Simulation summary

YNiZn3 (P21/m), (100) surface, 12.1 Å film | HSE06 | calculated band gap 0.00 eV